Calculated properties

1. GaF3(01-12) at its sixfold site, reaction Ga(hfac)2* + F* → Ga vacancy + GaF(hfac)2(g) at a top Ga atom (originally bonded to 6 F), 2.01 nm² cell: rev-vdW-DF2//r2SCAN+rVV10 (remark: not checked against measurements; a state may be metastable) energy cost of releasing the etch product from the surface into the gas phase 3.14 eV
2. bare rutile TiO2(110), reaction Ti(CH3COO)4* + 4 H* (on O) → Ti vacancy holding 4 H + Ti(CH3COO)4(g) at a top Ti atom (originally bonded to 5 O), 1.15 nm² cell: ωB97M-V//r2SCAN+rVV10 (remark: not checked against measurements; a state may be metastable; crowded by its periodic images; sensitive to the slab's thickness) energy cost of releasing the etch product from the surface into the gas phase 3.49 eV
3. (100) crystal plane of beta-phase ZrF4, as a surface, reaction Zr(PMe3)2* + 4 F* → Zr vacancy + ZrF4(PMe3)2(g) at a top Zr atom (originally bonded to 6 F), 1.54 nm^2 surface supercell: rev-vdW-DF2//r2SCAN+rVV10 (remark: not checked against measurements; a state may be metastable) energy cost of releasing the etch product from the surface into the gas phase 2.85 eV
4. HfF4 in the amorphous phase, reaction Hf(HCOO)* + 3 F* → Hf vacancy + HfF3(HCOO)(g) at a top Hf atom (originally bonded to 6 F), 1.39 nm^2 surface supercell: RPBE//r2SCAN+rVV10 (remark: not checked against measurements; one site of one small amorphous model) energy cost of releasing the etch product from the surface into the gas phase 0.90 eV
5. fluorinated wurtzite ZnO(10-10), with 11.9 F per nm², reaction Zn(CO)* + 2 F* → Zn vacancy + ZnF2(CO)(g) at a top Zn atom (originally bonded to 4 F and 1 O), 1.34 nm² cell: RPBE//r2SCAN+rVV10 (remark: not checked against measurements; the surface is metastable, as it has a lower form) energy cost of releasing the etch product from the surface into the gas phase 1.11 eV
6. amorphous AlOF, reaction Al(NH3)* + 3 F* → Al vacancy + AlF3(NH3)(g) at a top Al atom (originally bonded to 4 F and 2 O), in a rebuilt form of the surface, 1.39 nm² cell: rev-vdW-DF2//r2SCAN+rVV10 (remark: not checked against measurements; a state may be metastable; one site of one small amorphous model) energy cost of releasing the etch product from the surface into the gas phase 4.09 eV
7. AlF3/α-AlF3(01-12) with one AlF3 unit added, reaction AlBr3* → AlBr3(g) at the added Al atom (originally bonded to 5 F), 1.92 nm^2 surface supercell: rev-vdW-DF2//r2SCAN+rVV10 (remark: not checked against measurements; a state may be metastable) energy cost of releasing the etch product from the surface into the gas phase 2.31 eV
8. amorphous HfO2 with 6.7 F per nm², reaction Hf(PMe3)* + 4 F* → Hf vacancy + HfF4(PMe3)(g) at a top Hf atom (originally bonded to 5 F and 1 O), 1.19 nm² cell: ωB97M-V//r2SCAN+rVV10 (remark: not checked against measurements; a state may be metastable; one patch of a glass that a learned potential made; the surface is metastable, as it has a lower form) energy cost of releasing the etch product from the surface into the gas phase 4.93 eV
9. fluorinated α-Al2O3(0001) with 10.2×10¹⁴ F/cm², reaction Al(Me2amd)2* + F* → Al vacancy + AlF(Me2amd)2(g) (Me2amd = N,N'-dimethylacetamidinate) at a top Al atom (originally bonded to 3 F and 3 O), rebuilt surface structure, A_cell = 1.37 nm²: rev-vdW-DF2//r2SCAN+rVV10 (remark: not checked against measurements; the starting site has a lower form; the surface has many rebuilt forms, and lower ones may exist) energy cost of releasing the etch product from the surface into the gas phase 5.53 eV
10. pristine β-Ga2O3(010), reaction Ga(tfac)3* + 3 H* (on O) → Ga vacancy holding 3 H + Ga(tfac)3(g) (tfac = trifluoroacetylacetonate) at a top Ga atom (originally bonded to 3 O), 1.37 nm^2 surface supercell: rev-vdW-DF2//r2SCAN+rVV10 (remark: not checked against measurements; a state may be metastable; crowded by its periodic images; the surface is metastable, as it has a lower form) energy cost of releasing the etch product from the surface into the gas phase 3.31 eV
11. fluorinated (-111) surface of monoclinic HfO2 with 18.3 F atoms per nm², reaction Hf(hfac)4* → Hf vacancy + Hf(hfac)4(g) at a top Hf atom (originally bonded to already come out onto the surface, 6.3 Å from its site, and has 6 F), rebuilt surface structure, A_cell = 1.31 nm²: r2SCAN+rVV10 (remark: not checked against measurements; crowded by its periodic images; the surface has many rebuilt forms, and lower ones may exist; the surface is metastable, as it has a lower form) energy cost of releasing the etch product from the surface into the gas phase 3.09 eV
12. (10-14) surface of NiCl2 with one extra NiCl2 unit, reaction Ni(NH3)2* + 2 Cl* → NiCl2(NH3)2(g) at the added Ni atom (originally bonded to 4 Cl), 1.44 nm^2 surface supercell: rev-vdW-DF2//r2SCAN+rVV10 (remark: not checked against measurements; another spin state is close in energy; its electronic state is in doubt) energy cost of releasing the etch product from the surface into the gas phase 1.13 eV